* RbCl2F (P4/mmm): PET-MAD-S 1.6+D3(BJ) (machine-learned potential) formation energy -1.61 eV/atom
* IrNi4Zn5 (P4/mmm): TM (remark: doubtful: it includes the strain energy of another functional's geometry) formation energy -0.25 eV/atom
* C2 N2 Nb1 Ti3 (P4mm): PET-OMAD-S (machine-learned potential) formation energy -1.38 eV/atom
* Au2 Br6 Ru1 (R$\bar{3}$): TM (remark: doubtful: it includes the strain energy of another functional's geometry) formation energy -0.22 eV/atom
* Cu1 Ru1 Zr4 (Cmmm): DFT-r2SCAN formation energy -0.29 eV/atom
* Rh3 W1 (P6$_{3}$/mmc): r2SCAN+rVV10 formation energy -0.29 eV/atom
* Hf1 Se3 Te3 Zr2 (P3m1): rVV10 formation energy -1.06 eV/atom
* CdZn4O5 (R3m): r2SCAN+D4 (remark: doubtful: it includes the strain energy of another functional's geometry) formation energy -1.54 eV/atom
* BaPdGeSi2 (I4mm): DFT (LDA) formation energy -0.60 eV/atom
* Sn2MnTe4 (C2/m): rVV10 (remark: doubtful: it includes the strain energy of another functional's geometry) formation energy -0.13 eV/atom
* Au1 B1 O2 (Fmmm): MACE-MPA-0 (machine-learned potential) formation energy -1.44 eV/atom
* Au2 Ge1 Se2 Te1 (Imm2): DFT-PBEsol formation energy 0.00 eV/atom
* ordered Hf$_{0.5}$Zr$_{0.25}$Ti$_{0.25}$N (Pmmm): DFT-r2SCAN formation energy -1.97 eV/atom
* ordered Mg$_{0.5}$Zn$_{0.5}$GeAs$_{2}$ (I$\bar{4}$): DFT-PBEsol formation energy -0.17 eV/atom
* C1 P2 V2 (C2/m): DFT (LDA) formation energy -0.58 eV/atom
* Al1 In1 Se3 (R32): DFT-r2SCAN formation energy -0.76 eV/atom
* Ag1 Ga1 Se1 Te1 (I2$_{1}$2$_{1}$2$_{1}$): PET-OMAD-S (machine-learned potential) formation energy -0.30 eV/atom
* B4 Co2 Ta1 (Immm): DFT-PBEsol formation energy -0.59 eV/atom
* Ag1 Hf2 Pd3 (P4mm): DFT-HSE06 (remark: doubtful: it includes the strain energy of another functional's geometry) formation energy -0.79 eV/atom
* ZnSiPSb (I212121): PET-OMAD-S+D3(BJ) (machine-learned potential) formation energy -0.03 eV/atom
* Hf4AuC2As (P-6m2): optB88-vdW (remark: doubtful: it includes the strain energy of another functional's geometry) formation energy -0.97 eV/atom
* Al3 Mg3 Rh1 Si2 (P$\bar{6}$2m): rSCAN (remark: doubtful: it includes the strain energy of another functional's geometry) formation energy -0.38 eV/atom
* Sc1 Ti5 (P$\bar{6}$2m): OFR2 formation energy 0.03 eV/atom
* N2 Ta3 (R$\bar{3}$c): vdW-DF3-opt2 formation energy -1.11 eV/atom